First-principles data

## one Mo atom on free-standing monolayer 1H-WSe2 with one Se vacancy in the upper face
rev-vdW-DF2 on r²SCAN+rVV10 geometries results
remark: the same calculation in r2SCAN+rVV10 missed its lab check; the top is a crossing of two electronic states
energy relative to the free atom (at the transition state for passing through): -0.57 eV
energy relative to an adatom on the pristine sheet (at the transition state for passing through): 0.26 eV

## gas-phase formation of SiH$_3$I and HN(CH$_3$)$_2$ from SiH$_3$N(CH$_3$)$_2$ and HI by protonolysis
r²SCAN-D4//ωB97X-D3(BJ) results
reaction enthalpy at 298 K: -30.3 kJ/mol

## zirconium disilicide(111) (Cmcm), outer planes as cut: Zr/Zr/Si/Si2 at depths of 0.0/0.7/0.9/1.7 Å, axes: 3.7 × 14.8 × 3.7 Å
optB88-vdW//rev-vdW-DF2 results
remark: not checked against measurements
work function: 3.2 eV
lab value: ZrSi2 (Cmcm): work function 4.1 eV

## a free-standing (101) film of 8 cation layers cut from polar orthorhombic (Pca21) ZrO2, polar axis c, with 1 × (NH2⁻ added on the positive face and H⁺ added on the negative face) per 37 Å² cell
r²SCAN+rVV10 results
remark: not checked against measurements
change from the bulk in the spacing between cation layers 7 and 8 (counted from the polarization's positive face): -10.5 %

## gaseous AlFBr, name: bromofluoroaluminium
ωB97M-V//ωB97X-D3(BJ) results
Al 3s share of the orbital emptied by vertical ionization: 51 %
Br 4p share of the orbital emptied by vertical ionization: 19 %
Al 3p share of the orbital emptied by vertical ionization: 18 %
F 2p share of the orbital emptied by vertical ionization: 6 %
share of the orbital emptied by vertical ionization that lies outside the free atoms' occupied shells: 6 %
root-mean-square radius of the orbital emptied by vertical ionization: 1.8 Å

## clean strained Si(001)-(2×1), ε$_∥$ = +3.0%, reaction Al (second layer) + Si (top layer) → Al (top layer) + Si (second layer) (direct exchange between the top two layers; the two bonded atoms swap places directly, with no adatom or vacancy to help), 2.51 nm² cell
HSE06-D3(BJ)//r²SCAN+rVV10 results
remark: not checked against measurements; a bare dimer is flat rather than buckled in some state; its electronic state is in doubt; on this stretched face a flat dimer may be lower
reaction energy: -0.51 eV

## oxygen vacancy near the a-Al$_2$O$_3$/a-In$_3$GaZn$_2$O$_8$ interface, 0.4 Å into the amorphous Al2O3 from interface 2
HISS results
remark: one site in one model; a metastable level in HSE06; includes a wider rearrangement of the stack; the same calculation in HSE06 missed its lab check
transition level above valence band of amorphous In3GaZn2O8 (+1/0): 2.57 eV

## individual ruthenium atom adsorbed on W(110) bearing a (2×1) adlayer of oxygen in threefold-coordinated hollows at half-monolayer coverage
transition-state theory on RPBE with r²SCAN+rVV10's prefactor results
remark: the same calculation in r2SCAN+rVV10 missed its lab check on barriers; the search for paths was incomplete; the adatom is metastable, as it's lower once it enters or rearranges the surface
rate per path of hopping in the second easiest direction (25 °C): 7.4e-08 s⁻¹
rate per path of hopping in the second easiest direction (100 °C): 0.00064 s⁻¹
rate per path of hopping in the second easiest direction (250 °C): 20 s⁻¹
rate per path of hopping in the second easiest direction (400 °C): 6000 s⁻¹

## low-density amorphous InGaZnO$_4$ (4.75 g/cm³), O atom (bonded to 1 In, 1 Ga and 2 Zn at 1.85 to 2.20 Å), defect-free, quenched sample 5
HSE06 on r²SCAN geometries results
remark: such values missed their lab check; a learned potential made the glass
quadrupole coupling C_Q of ¹⁷O: -2.90 MHz

## HfO2/SiO2 on Si(001) (model 2), Si atom (bonded to 1 H at 1.49 Å and 3 Si at 2.32 to 2.37 Å; 0.7 Å into the Si from the Si/SiO2 interface at the channel's upper face) in a stack
r²SCAN ΔSCF on HSE06 geometries results
remark: atoms' shifts narrowly missed their lab check; one small model of the interface; the frozen core made Si's shifts 12% too large in test molecules
core-level Si 2p binding-energy shift (relative to the mean line inside the Si): 0.09 eV

## Σ9 (221)[1-10] symmetric tilt grain boundary in diamond-cubic Si
PBEsol results
remark: not checked against measurements
grain boundary energy: 0.182 J/m²

## Co(0001)
r²SCAN+rVV10 results
work function: 5.1 eV

## TiO$_2$:Be (anatase, 1 Be_Ti and 1 Be_int in 16 formula units), lowest arrangement found, stress-free, space group P1
PBEsol results
remark: not checked against measurements
lowest zone-center optical phonon (49-atom cell, no LO-TO splitting): 73 cm-1
highest zone-center optical phonon (49-atom cell, no LO-TO splitting): 895 cm-1

## aqueous conversion of [SbF3(H2O)2] (square pyramidal, singlet) to [SbF3(H2O)] (seesaw, singlet), balanced by liquid water
ωB97M-V/SMD//B3LYP-D4 with 12 explicit outer waters and a learned potential's vibrations results
remark: not checked against measurements; unsure by about 10 kJ/mol
standard Gibbs energy change at 25 °C: 8.0 kJ/mol

## Ge(110):H, reaction GeCl2(g) + H* → GeHCl2* (insertion in a surface bond) at a surface Ge atom, 1.36 nm² cell
transition-state theory on ωB97M-V//r²SCAN+rVV10 with a CCSD(T) cluster correction results
remark: not checked against measurements
log10 of the rate of crossing the barrier in s⁻¹ (from the gas at 1 Torr, per free site, 300 °C): -6.1
log10 of the rate of crossing the barrier in s⁻¹ (from the gas at 1 Torr, per free site, 400 °C): -5.0
log10 of the rate of crossing the barrier in s⁻¹ (from the gas at 1 Torr, per free site, 500 °C): -4.1
log10 of the rate constant of crossing the barrier in s⁻¹ (from the adsorbed state, 300 °C): 1.5
log10 of the rate constant of crossing the barrier in s⁻¹ (from the adsorbed state, 400 °C): 3.1
log10 of the rate constant of crossing the barrier in s⁻¹ (from the adsorbed state, 500 °C): 4.3

## an antiparallel bilayer of SnSe2 sliding from AbC AcB to AbC BaC stacking, at -4% biaxial strain, sites lettered from the bottom, anions in capitals
LDA results
remark: not checked against measurements
energy of a shear domain wall (Frenkel-Kontorova model): 0.850 eV/nm
energy of a tensile domain wall (Frenkel-Kontorova model): 1.457 eV/nm
width of a tensile domain wall (Frenkel-Kontorova model): 5.72 nm